Simulation summary

Within ωB97M-V//ωB97X-D3(BJ), gaseous P(SiH3)3 (name: tris(silyl)phosphine) is found to have a change in cation energy upon geometry optimization from the neutral structure of -1.13 eV.
gaseous Cu(PMe3) (name: (trimethylphosphine)copper) was studied in ωB97M-V//ωB97X-D3(BJ), where its change in cation energy upon geometry optimization from the neutral structure equals -0.11 eV.
gaseous P(O)H2 (name: dihydridooxophosphorus) was studied in ωB97M-V//ωB97X-D3(BJ), where its change in cation energy upon geometry optimization from the neutral structure equals -0.88 eV and its E(anion//anion) − E(anion//neutral) equals -0.44 eV.
Within ωB97M-V//ωB97X-D3(BJ), gaseous SiMe4 (name: tetramethylsilane) is found to have a change in cation energy upon geometry optimization from the neutral structure of -1.00 eV.
gaseous CoH(CO)3 (name: tricarbonylhydridocobalt) was studied in ωB97M-V//ωB97X-D3(BJ), where its change in cation energy upon geometry optimization from the neutral structure equals -0.32 eV and its E(anion//anion) − E(anion//neutral) equals -0.57 eV.
gaseous MoCl2(OEt) (name: dichloro(ethoxo)molybdenum) was studied in ωB97M-V//ωB97X-D3(BJ), where its change in cation energy upon geometry optimization from the neutral structure equals -0.67 eV and its E(anion//anion) − E(anion//neutral) equals -0.71 eV.
Within ωB97M-V//ωB97X-D3(BJ), gaseous In(CF3)2 (name: bis(trifluoromethyl)indium) is found to have a change in cation energy upon geometry optimization from the neutral structure of -1.15 eV and an E(anion//anion) − E(anion//neutral) of -0.61 eV.
Within ωB97M-V//ωB97X-D3(BJ), gaseous YCp3 (name: tris(cyclopentadienyl)yttrium) is found to have a change in cation energy upon geometry optimization from the neutral structure of -0.10 eV.
gaseous MoCpCl(CO)3 (name: tricarbonylchloro(cyclopentadienyl)molybdenum) was studied in ωB97M-V//ωB97X-D3(BJ), where its change in cation energy upon geometry optimization from the neutral structure equals -0.55 eV and its E(anion//anion) − E(anion//neutral) equals -0.85 eV.
Within ωB97M-V//ωB97X-D3(BJ), gaseous SiMe2I (name: iododimethylsilicon) is found to have a change in cation energy upon geometry optimization from the neutral structure of -1.01 eV and an E(anion//anion) − E(anion//neutral) of -0.82 eV.
gaseous Al(O2CH)3 (name: tris(formato)aluminium) was studied in ωB97M-V//ωB97X-D3(BJ), where its energy change on relaxation and rearrangement of the cation after vertical ionization equals -1.42 eV.
Within ωB97M-V//ωB97X-D3(BJ), gaseous FeBr(CO) (name: bromo(carbonyl)iron) is found to have a change in cation energy upon geometry optimization from the neutral structure of -0.74 eV.
gaseous BH2Ph (name: phenylborane) was studied in ωB97M-V//ωB97X-D3(BJ), where its change in cation energy upon geometry optimization from the neutral structure equals -0.21 eV and its E(anion//anion) − E(anion//neutral) equals -0.05 eV.
gaseous CoOBr (name: bromooxocobalt) was studied in ωB97M-V//ωB97X-D3(BJ) (remark: spin-contaminated), where its energy change on relaxation and rearrangement of the cation after vertical ionization equals -0.75 eV.
Within ωB97M-V//ωB97X-D3(BJ), gaseous BH3(py) (name: trihydrido(pyridine)boron) is found to have a change in cation energy upon geometry optimization from the neutral structure of -1.22 eV and an E(anion//anion) − E(anion//neutral) of -0.17 eV.
gaseous Si(OMe)3(OPh) (name: trimethoxy(phenoxy)silane) was studied in ωB97M-V//ωB97X-D3(BJ), where its change in cation energy upon geometry optimization from the neutral structure equals -0.50 eV.
gaseous SiMe2 (name: dimethylsilicon) was studied in ωB97M-V//ωB97X-D3(BJ), where its change in cation energy upon geometry optimization from the neutral structure equals -0.44 eV and its E(anion//anion) − E(anion//neutral) equals -0.12 eV.
gaseous TaO(NH2)3 (name: triamidooxotantalum) was studied in ωB97M-V//ωB97X-D3(BJ), where its change in cation energy upon geometry optimization from the neutral structure equals -0.20 eV.
Within ωB97M-V//ωB97X-D3(BJ), gaseous MoO2Cl(OiPr) (name: chloro(isopropoxo)dioxomolybdenum) (remark: the ion is at best metastable) is found to have a change in cation energy upon geometry optimization from the neutral structure of -0.78 eV.
Within ωB97M-V//ωB97X-D3(BJ), gaseous GaHF2 (name: difluorohydridogallium) is found to have an energy change on relaxation and rearrangement of the cation after vertical ionization of -3.29 eV.
Within ωB97M-V//ωB97X-D3(BJ), gaseous NSi2H6 (name: disilylaminyl radical) is found to have an energy change on relaxation and rearrangement of the cation after vertical ionization of -4.23 eV and an E(anion//anion) − E(anion//neutral) of -0.51 eV.
gaseous Pd(allyl)F (name: (allyl)fluoropalladium) was studied in ωB97M-V//ωB97X-D3(BJ), where its change in cation energy upon geometry optimization from the neutral structure equals -0.34 eV and its E(anion//anion) − E(anion//neutral) equals -0.46 eV.
gaseous ScCl2(NHMe) (name: dichloro(methylamido)scandium) was studied in ωB97M-V//ωB97X-D3(BJ), where its change in cation energy upon geometry optimization from the neutral structure equals -0.68 eV and its E(anion//anion) − E(anion//neutral) equals -0.23 eV.
gaseous BCl(OH) (name: chloro(hydroxo)boron) was studied in ωB97M-V//ωB97X-D3(BJ), where its change in cation energy upon geometry optimization from the neutral structure equals -1.63 eV and its anion ΔE_relax (neutral geometry → loosely bound fragments) equals -1.39 eV.